DFT results

According to r²SCAN, on the structure from r²SCAN+rVV10, of the electrons alone, at long wavelengths, LiInO2 (R-3m) has a refractive index n (r2SCAN) of 1.947 and a birefringence Δn (r2SCAN) of 0.173.